Relaxed structures from a DFT study of Y on Mo's site beside a vacancy of Te in free-standing monolayer 2H-MoTe2

They can include metastable forms and reference structures, such as a clean host or a free molecule. Learned potentials proposed many of the starting structures, and made any amorphous part.

A slab (Mo35Te71Y, charge +1), relaxed in r2SCAN+rVV10:
107
Lattice="21.2375 0 0 -10.6187 18.3922 0 0 0 20" pbc="T T F"
Te -0.014 2.242 8.042
Te -1.804 5.307 7.96
Te 1.805 5.252 8.02
Te 3.53 2.014 8.211
Te 17.722 1.971 8.18
Te 5.314 5.103 8.245
Te 15.939 5.089 8.234
Te -3.572 8.226 8.224
Te 3.57 8.217 8.213
Te 0.004 8.271 8.182
Te -1.784 11.293 8.229
Te 1.771 11.287 8.23
Te 5.247 17.321 8.227
Te 7.072 2.049 8.285
Te 14.185 2.043 8.277
Te 10.623 2.055 8.283
Te 8.855 5.102 8.286
Te 12.397 5.099 8.29
Te 7.097 8.167 8.268
Te 10.622 8.163 8.295
Te 14.145 8.168 8.268
Te 5.315 11.238 8.268
Te 8.859 11.231 8.31
Te 12.38 11.233 8.317
Te -5.327 11.254 8.278
Te -7.085 14.296 8.309
Te -3.554 14.324 8.294
Te -0.01 14.331 8.261
Te 3.532 14.306 8.283
Te 7.062 14.276 8.297
Te -5.292 17.358 8.282
Te -1.768 17.387 8.278
Te 1.757 17.383 8.28
Te 10.617 14.312 8.371
Te 8.802 17.327 8.38
Te -8.865 17.363 8.395
Mo -1.747 3.38 9.742
Mo 1.734 3.303 9.812
Mo -0.01 6.136 9.888
Mo 16.036 3.049 10.013
Mo 5.246 3.067 10.038
Mo -3.47 6.121 9.969
Mo 3.495 6.148 9.982
Mo -1.779 9.235 9.998
Mo 1.786 9.228 9.999
Mo -0.007 12.276 10.043
Mo 7.081 0.001 10.078
Mo 10.616 0.019 10.08
Mo 8.846 3.065 10.084
Mo 12.414 3.052 10.079
Mo 7.064 6.127 10.062
Mo 10.624 6.122 10.087
Mo 14.201 6.121 10.06
Mo 5.316 9.187 10.051
Mo 8.845 9.177 10.091
Mo 12.397 9.172 10.094
Mo 15.913 9.195 10.057
Mo 7.061 12.234 10.091
Mo 10.617 12.241 10.129
Mo -7.074 12.252 10.103
Mo -3.538 12.262 10.066
Mo 3.532 12.253 10.06
Mo -5.32 15.333 10.106
Mo -1.766 15.342 10.074
Mo 1.756 15.332 10.069
Mo 5.297 15.33 10.092
Mo 6.944 18.307 10.057
Mo -7.018 18.377 10.093
Mo 3.561 18.381 10.064
Mo 8.772 15.227 10.162
Mo -8.797 15.261 10.166
Y -0.057 0.376 10.422
Te 18.055 2.044 11.69
Te 0.001 8.161 11.739
Te 3.304 2.101 11.755
Te 14.256 2.055 11.835
Te -1.68 5.124 11.761
Te 1.685 5.13 11.761
Te 5.241 5.114 11.818
Te 16.026 5.086 11.803
Te -3.51 8.154 11.794
Te 3.513 8.163 11.809
Te -1.76 11.232 11.841
Te 1.753 11.23 11.837
Te 7.022 2.065 11.855
Te 10.628 2.054 11.882
Te 8.832 5.107 11.873
Te 12.423 5.101 11.866
Te 14.184 8.148 11.875
Te 7.058 8.154 11.871
Te 10.62 8.155 11.889
Te -5.287 11.218 11.874
Te 5.278 11.206 11.868
Te 8.83 11.207 11.899
Te 12.401 11.207 11.903
Te 6.997 14.225 11.93
Te -7.026 14.253 11.941
Te -3.524 14.301 11.872
Te -0.005 14.302 11.862
Te 3.511 14.289 11.864
Te 10.613 14.279 11.937
Te -5.269 17.383 11.905
Te -1.765 17.383 11.877
Te 1.768 17.382 11.862
Te 5.243 17.355 11.918
Te 8.625 17.237 12.038
Te -8.691 17.296 12.04

A slab (Mo35Te71Y, charge +1), relaxed in rev-vdW-DF2:
107
Lattice="21.2289 0 0 -10.6145 18.3848 0 0 0 20" pbc="T T F"
Te -0.002 2.226 7.97
Te -1.794 5.275 7.952
Te 1.792 5.265 7.962
Te -0.001 8.28 8.143
Te 3.479 2.017 8.196
Te 17.752 2.009 8.191
Te 5.297 5.084 8.222
Te 15.934 5.082 8.221
Te -3.572 8.212 8.195
Te 3.569 8.21 8.193
Te 7.091 8.154 8.243
Te 14.138 8.154 8.244
Te -5.325 11.243 8.249
Te 5.32 11.24 8.246
Te -1.783 11.294 8.199
Te 1.777 11.292 8.199
Te -0.004 14.334 8.236
Te -5.291 17.345 8.237
Te 5.277 17.338 8.224
Te 7.047 2.044 8.266
Te 14.184 2.043 8.265
Te 10.614 2.054 8.272
Te 8.84 5.091 8.274
Te 12.39 5.09 8.274
Te 10.614 8.149 8.276
Te 8.854 11.22 8.288
Te 12.373 11.22 8.29
Te -7.087 14.291 8.283
Te -3.553 14.318 8.266
Te 3.546 14.314 8.263
Te 7.08 14.289 8.28
Te 10.613 14.295 8.337
Te -1.771 17.385 8.263
Te 1.766 17.384 8.263
Te -8.881 17.36 8.395
Te 8.864 17.354 8.389
Mo 1.651 3.349 9.778
Mo -1.651 3.361 9.766
Mo -0.002 6.139 9.861
Mo 16.024 3.048 10.024
Mo 5.213 3.053 10.028
Mo -3.464 6.118 9.964
Mo 3.466 6.121 9.966
Mo -1.782 9.232 9.98
Mo 1.78 9.231 9.98
Mo 5.318 9.181 10.043
Mo 15.907 9.183 10.044
Mo -0.003 12.274 10.028
Mo 3.534 12.255 10.049
Mo 10.612 0.018 10.079
Mo 12.408 3.048 10.083
Mo 8.823 3.051 10.083
Mo 7.04 6.118 10.058
Mo 10.615 6.111 10.086
Mo 14.192 6.115 10.059
Mo 8.835 9.164 10.085
Mo 12.392 9.163 10.086
Mo 7.067 12.239 10.084
Mo 10.613 12.231 10.12
Mo 14.156 12.242 10.087
Mo -3.539 12.257 10.051
Mo -5.32 15.333 10.094
Mo -1.768 15.334 10.064
Mo 1.763 15.332 10.062
Mo 5.312 15.332 10.09
Mo -7.01 18.339 10.069
Mo 6.992 18.322 10.06
Mo -3.563 18.382 10.07
Mo 3.564 18.379 10.067
Mo 8.804 15.226 10.159
Mo 12.418 15.233 10.159
Y -0.018 0.463 10.468
Te 3.189 2.092 11.717
Te 18.065 2.076 11.703
Te -0.001 8.165 11.734
Te -1.657 5.129 11.773
Te 1.656 5.132 11.773
Te 5.212 5.095 11.824
Te 16.022 5.089 11.822
Te -3.505 8.151 11.799
Te 3.504 8.152 11.8
Te -1.759 11.229 11.839
Te 1.754 11.228 11.838
Te 6.986 2.056 11.865
Te 10.615 2.051 11.896
Te 14.248 2.053 11.861
Te 8.814 5.098 11.883
Te 12.416 5.096 11.882
Te 7.048 8.145 11.883
Te 10.613 8.146 11.898
Te 14.18 8.143 11.884
Te -5.285 11.209 11.873
Te 5.28 11.207 11.871
Te 8.826 11.198 11.905
Te 12.399 11.197 11.907
Te -7.024 14.239 11.941
Te 7.015 14.233 11.938
Te -3.526 14.293 11.874
Te -0.002 14.297 11.866
Te 3.52 14.29 11.872
Te -5.282 17.37 11.923
Te -1.775 17.375 11.88
Te 1.773 17.375 11.877
Te 5.274 17.364 11.926
Te 10.612 14.258 11.958
Te 8.668 17.248 12.048
Te -8.686 17.262 12.046

A slab (Mo35Te71Y, net moment 1 μB), relaxed in rev-vdW-DF2:
107
Lattice="21.2289 0 0 -10.6145 18.3848 0 0 0 20" pbc="T T F"
Te 0 2.233 7.947
Te -1.789 5.249 8.013
Te 1.788 5.235 8.024
Te 3.479 2.029 8.236
Te 17.759 2.021 8.236
Te -3.565 8.206 8.228
Te 3.563 8.202 8.227
Te 0 8.267 8.185
Te -1.78 11.287 8.235
Te 1.775 11.284 8.234
Te 7.052 2.042 8.294
Te 10.616 2.049 8.307
Te 14.183 2.041 8.293
Te 5.297 5.087 8.258
Te 8.841 5.09 8.303
Te 12.392 5.09 8.303
Te 15.937 5.086 8.256
Te 7.088 8.155 8.275
Te 10.616 8.15 8.305
Te 14.143 8.156 8.278
Te -5.318 11.242 8.28
Te 5.315 11.237 8.276
Te 8.854 11.222 8.31
Te 12.377 11.222 8.311
Te -7.079 14.289 8.307
Te -3.549 14.316 8.291
Te -0.004 14.329 8.271
Te 3.541 14.311 8.287
Te 7.074 14.286 8.302
Te 5.277 17.343 8.259
Te -5.291 17.352 8.276
Te -1.77 17.379 8.291
Te 1.765 17.379 8.29
Te 10.615 14.299 8.352
Te 8.846 17.345 8.362
Te -8.865 17.355 8.373
Mo -1.626 3.332 9.823
Mo 1.641 3.313 9.837
Mo 0 6.139 9.906
Mo -3.472 6.126 10.005
Mo 3.474 6.125 10.007
Mo -1.782 9.229 10.018
Mo 1.781 9.227 10.018
Mo 7.066 -0.002 10.101
Mo 10.613 0.005 10.108
Mo 5.231 3.053 10.063
Mo 8.823 3.053 10.112
Mo 12.41 3.051 10.111
Mo 16.009 3.052 10.059
Mo 7.047 6.12 10.088
Mo 10.617 6.11 10.113
Mo 14.187 6.117 10.089
Mo 5.312 9.18 10.072
Mo 8.837 9.169 10.109
Mo 12.392 9.17 10.111
Mo 15.917 9.184 10.075
Mo 7.067 12.236 10.106
Mo 10.615 12.234 10.136
Mo 14.158 12.241 10.111
Mo -3.535 12.261 10.082
Mo -0.002 12.269 10.061
Mo 3.532 12.256 10.078
Mo -5.311 15.326 10.117
Mo -1.77 15.331 10.094
Mo 1.765 15.329 10.092
Mo 5.304 15.325 10.111
Mo -7.036 18.346 10.089
Mo 7.015 18.321 10.079
Mo 3.552 18.378 10.096
Mo 8.804 15.241 10.166
Mo 12.419 15.252 10.167
Y -0.021 0.452 10.397
Te 18.027 2.078 11.732
Te 3.229 2.096 11.752
Te -1.658 5.121 11.811
Te 1.658 5.12 11.811
Te -3.505 8.152 11.838
Te 0 8.163 11.773
Te 3.505 8.151 11.838
Te 10.617 2.047 11.917
Te 14.241 2.05 11.894
Te 6.997 2.053 11.899
Te 5.224 5.097 11.857
Te 8.818 5.098 11.911
Te 12.415 5.096 11.911
Te 16.013 5.092 11.856
Te 7.051 8.149 11.907
Te 14.179 8.148 11.908
Te 10.615 8.15 11.92
Te -5.285 11.212 11.899
Te -1.759 11.229 11.871
Te 1.757 11.228 11.87
Te 5.282 11.209 11.895
Te 8.83 11.206 11.926
Te 12.397 11.206 11.929
Te 7.023 14.241 11.948
Te -3.528 14.294 11.906
Te -0.002 14.295 11.893
Te 3.523 14.291 11.901
Te -5.294 17.374 11.933
Te -1.774 17.37 11.912
Te 1.773 17.369 11.909
Te 5.285 17.365 11.936
Te -7.032 14.249 11.954
Te 10.613 14.27 11.962
Te -8.715 17.283 12.053
Te 8.694 17.262 12.05

A slab (Mo35Te71Y, charge -1), relaxed in r2SCAN+rVV10:
107
Lattice="21.2375 0 0 -10.6187 18.3922 0 0 0 20" pbc="T T F"
Te 0 2.247 7.979
Te -1.803 5.266 8.04
Te 1.803 5.266 8.041
Te 17.731 1.997 8.249
Te -3.566 8.22 8.247
Te 3.566 8.22 8.247
Te 0 8.268 8.21
Te 3.507 1.997 8.25
Te 7.064 2.043 8.305
Te 10.619 2.05 8.319
Te 14.174 2.043 8.305
Te 5.304 5.097 8.271
Te 8.846 5.099 8.32
Te 12.391 5.099 8.319
Te 15.934 5.097 8.271
Te 7.089 8.169 8.304
Te 10.619 8.161 8.32
Te 14.149 8.169 8.304
Te -5.313 11.247 8.292
Te 5.313 11.247 8.292
Te 8.855 11.232 8.335
Te 12.383 11.232 8.335
Te -1.776 11.286 8.262
Te 1.776 11.286 8.262
Te -7.082 14.291 8.346
Te -3.536 14.309 8.304
Te 0 14.327 8.29
Te 3.537 14.309 8.304
Te 7.082 14.29 8.346
Te 10.619 14.298 8.343
Te -8.808 17.328 8.329
Te -5.26 17.341 8.276
Te 5.261 17.341 8.276
Te 8.808 17.328 8.329
Te -1.761 17.378 8.307
Te 1.761 17.378 8.307
Mo -1.684 3.321 9.818
Mo 1.684 3.32 9.819
Mo 0 6.152 9.918
Mo -3.495 6.148 10.009
Mo 3.495 6.148 10.009
Mo -1.779 9.229 10.029
Mo 1.779 9.229 10.029
Mo 10.619 0.006 10.107
Mo 5.246 3.06 10.056
Mo 8.833 3.056 10.109
Mo 12.405 3.056 10.109
Mo 15.992 3.06 10.056
Mo 7.052 6.122 10.09
Mo 10.619 6.121 10.114
Mo 14.186 6.122 10.09
Mo -5.306 9.2 10.081
Mo 5.307 9.2 10.081
Mo 8.849 9.175 10.115
Mo 12.389 9.175 10.115
Mo -7.054 12.228 10.115
Mo 7.055 12.228 10.115
Mo -3.535 12.26 10.087
Mo 0 12.274 10.07
Mo 3.535 12.26 10.087
Mo 10.619 12.255 10.136
Mo -5.281 15.333 10.112
Mo -1.763 15.327 10.097
Mo 1.763 15.327 10.097
Mo 5.281 15.333 10.112
Mo -7.008 18.305 10.082
Mo 7.007 18.305 10.082
Mo -3.537 18.387 10.097
Mo 3.538 18.387 10.096
Mo 8.857 15.267 10.154
Mo 12.381 15.267 10.155
Y 0 0.333 10.29
Te 3.264 2.064 11.719
Te 17.974 2.064 11.719
Te -1.679 5.122 11.787
Te 1.679 5.123 11.787
Te 5.23 5.099 11.841
Te 16.008 5.099 11.841
Te -3.51 8.162 11.834
Te 0 8.162 11.771
Te 3.51 8.162 11.834
Te 10.619 2.048 11.901
Te 7.007 2.054 11.876
Te 14.231 2.054 11.876
Te 8.823 5.103 11.894
Te 12.415 5.102 11.894
Te 7.055 8.158 11.889
Te 10.619 8.157 11.912
Te 14.183 8.158 11.889
Te -5.282 11.219 11.898
Te -1.758 11.231 11.862
Te 1.759 11.231 11.862
Te 5.282 11.219 11.898
Te 8.837 11.218 11.911
Te 12.401 11.218 11.911
Te -7.044 14.266 11.907
Te -3.522 14.294 11.895
Te 0 14.299 11.886
Te 3.522 14.294 11.895
Te 7.044 14.266 11.907
Te -5.265 17.368 11.919
Te -1.768 17.374 11.894
Te 1.768 17.374 11.894
Te 5.265 17.368 11.92
Te 10.619 14.281 11.956
Te -8.703 17.291 12.021
Te 8.703 17.291 12.02

A slab (Mo35Te71Y, charge -1), relaxed in rev-vdW-DF2:
107
Lattice="21.2289 0 0 -10.6145 18.3848 0 0 0 20" pbc="T T F"
Te 0 2.229 7.939
Te -1.786 5.258 8.018
Te 1.786 5.257 8.019
Te -3.564 8.207 8.236
Te 3.564 8.207 8.236
Te 0 8.28 8.183
Te -1.778 11.29 8.243
Te 1.778 11.29 8.243
Te 3.445 2.02 8.271
Te 7.04 2.043 8.302
Te 10.614 2.049 8.315
Te 14.189 2.043 8.302
Te 17.783 2.02 8.27
Te 5.29 5.083 8.262
Te 8.836 5.089 8.316
Te 12.393 5.089 8.316
Te 15.939 5.083 8.262
Te 10.614 8.147 8.309
Te 7.083 8.155 8.29
Te 14.145 8.156 8.29
Te -5.313 11.241 8.275
Te 5.313 11.241 8.275
Te 8.851 11.219 8.319
Te 12.378 11.219 8.32
Te -7.089 14.294 8.335
Te -3.543 14.312 8.29
Te 0 14.331 8.274
Te 3.543 14.312 8.289
Te 7.089 14.293 8.335
Te 10.615 14.281 8.328
Te -8.847 17.333 8.324
Te -5.284 17.346 8.264
Te 5.283 17.346 8.264
Te 8.847 17.333 8.324
Te -1.771 17.379 8.303
Te 1.771 17.379 8.303
Mo -1.584 3.358 9.835
Mo 1.583 3.357 9.836
Mo 0 6.164 9.91
Mo -3.473 6.126 10.011
Mo 3.474 6.127 10.012
Mo -1.776 9.231 10.022
Mo 1.776 9.231 10.023
Mo 10.614 0.007 10.115
Mo 8.819 3.047 10.12
Mo 12.41 3.047 10.12
Mo 5.222 3.059 10.07
Mo 16.007 3.059 10.069
Mo 7.035 6.115 10.098
Mo 10.614 6.112 10.122
Mo 14.194 6.114 10.098
Mo -5.306 9.193 10.08
Mo 5.306 9.192 10.08
Mo 8.842 9.163 10.117
Mo 12.386 9.163 10.117
Mo -7.055 12.223 10.113
Mo 7.055 12.223 10.112
Mo 10.614 12.238 10.137
Mo -3.537 12.259 10.085
Mo 0 12.275 10.066
Mo 3.537 12.259 10.085
Mo -5.286 15.334 10.115
Mo -1.767 15.322 10.099
Mo 1.767 15.322 10.099
Mo 5.286 15.335 10.115
Mo -7.041 18.291 10.083
Mo 7.041 18.291 10.083
Mo -3.559 18.382 10.104
Mo 3.559 18.382 10.104
Mo 8.868 15.258 10.161
Mo 12.361 15.259 10.161
Y 0 0.372 10.338
Te 3.181 2.075 11.715
Te 18.048 2.075 11.714
Te -1.651 5.135 11.824
Te 1.651 5.135 11.823
Te -3.503 8.155 11.841
Te 0 8.175 11.784
Te 3.503 8.155 11.841
Te 6.984 2.05 11.903
Te 10.614 2.045 11.925
Te 14.245 2.05 11.902
Te 5.21 5.092 11.868
Te 8.813 5.096 11.915
Te 12.416 5.096 11.915
Te 16.019 5.092 11.868
Te 10.614 8.149 11.931
Te 7.047 8.151 11.909
Te 14.182 8.151 11.909
Te -5.281 11.215 11.91
Te -1.759 11.232 11.872
Te 1.759 11.232 11.872
Te 5.281 11.215 11.91
Te 8.831 11.207 11.926
Te 12.398 11.207 11.926
Te -7.048 14.261 11.922
Te -3.527 14.291 11.911
Te 0 14.297 11.901
Te 3.527 14.291 11.911
Te 7.048 14.261 11.922
Te -5.295 17.367 11.941
Te -1.778 17.368 11.91
Te 1.778 17.368 11.91
Te 5.295 17.367 11.941
Te 10.614 14.258 11.98
Te -8.723 17.274 12.061
Te 8.723 17.274 12.061

A slab (Mo35Te71Y, charge -2, net moment 1 μB), relaxed in rev-vdW-DF2:
107
Lattice="21.2289 0 0 -10.6145 18.3848 0 0 0 20" pbc="T T F"
Te 0 2.228 7.932
Te -1.792 5.232 8.087
Te 1.792 5.231 8.087
Te 0.001 8.266 8.224
Te 3.46 2.024 8.299
Te 7.049 2.041 8.329
Te 10.616 2.047 8.347
Te 14.182 2.041 8.328
Te 17.771 2.024 8.299
Te 5.293 5.089 8.298
Te 8.839 5.093 8.348
Te 12.393 5.093 8.348
Te 15.937 5.09 8.298
Te -3.556 8.207 8.271
Te 3.558 8.206 8.271
Te 7.08 8.161 8.327
Te 10.616 8.154 8.345
Te 14.151 8.161 8.327
Te -5.307 11.242 8.312
Te 5.31 11.241 8.312
Te 8.849 11.224 8.35
Te 12.383 11.224 8.35
Te -1.774 11.283 8.28
Te 1.777 11.283 8.28
Te -3.538 14.31 8.32
Te 0.001 14.325 8.309
Te 3.541 14.309 8.32
Te -8.822 17.32 8.298
Te -5.283 17.348 8.297
Te 5.285 17.347 8.297
Te 8.824 17.319 8.298
Te -1.766 17.373 8.33
Te 1.769 17.373 8.329
Te -7.08 14.291 8.353
Te 7.083 14.29 8.353
Te 10.616 14.286 8.351
Mo -1.577 3.294 9.875
Mo 1.579 3.292 9.875
Mo 0 6.16 9.952
Mo 10.616 0 10.144
Mo 8.823 3.049 10.149
Mo 12.408 3.049 10.149
Mo 5.241 3.058 10.099
Mo 15.99 3.059 10.099
Mo -3.484 6.141 10.052
Mo 3.485 6.14 10.052
Mo 7.043 6.118 10.131
Mo 14.188 6.118 10.131
Mo -5.297 9.195 10.116
Mo -1.773 9.227 10.063
Mo 1.775 9.227 10.063
Mo 5.299 9.194 10.116
Mo 8.842 9.171 10.149
Mo 12.39 9.172 10.149
Mo -7.051 12.231 10.143
Mo 7.054 12.23 10.143
Mo -3.532 12.26 10.119
Mo 0.001 12.272 10.102
Mo 3.534 12.26 10.119
Mo -5.286 15.33 10.14
Mo -1.764 15.321 10.13
Mo 1.767 15.321 10.13
Mo 5.289 15.329 10.14
Mo -7.045 18.305 10.105
Mo 7.048 18.304 10.104
Mo -3.545 18.379 10.132
Mo 3.548 18.379 10.132
Mo 10.616 6.115 10.154
Mo 10.616 12.243 10.161
Mo 8.857 15.264 10.169
Mo 12.374 15.265 10.169
Y 0.001 0.325 10.266
Te 3.224 2.074 11.752
Te 18.008 2.074 11.751
Te -1.658 5.11 11.844
Te 1.659 5.108 11.843
Te 0.001 8.162 11.824
Te 6.994 2.046 11.933
Te 14.237 2.046 11.932
Te 5.221 5.092 11.9
Te 8.817 5.096 11.946
Te 12.415 5.096 11.946
Te 16.01 5.092 11.9
Te -3.5 8.156 11.884
Te 3.502 8.156 11.884
Te 7.048 8.155 11.94
Te 14.184 8.156 11.94
Te -5.28 11.221 11.942
Te -1.757 11.231 11.908
Te 1.759 11.231 11.908
Te 5.283 11.22 11.942
Te -7.054 14.275 11.948
Te -3.528 14.295 11.94
Te 0.001 14.296 11.932
Te 3.531 14.295 11.94
Te 7.056 14.274 11.948
Te -1.775 17.366 11.942
Te 1.778 17.365 11.942
Te 10.616 2.042 11.951
Te 10.616 8.156 11.959
Te 8.834 11.219 11.955
Te 12.398 11.219 11.955
Te 10.616 14.279 11.985
Te -5.3 17.371 11.956
Te 5.303 17.371 11.956
Te -8.739 17.295 12.067
Te 8.742 17.294 12.068
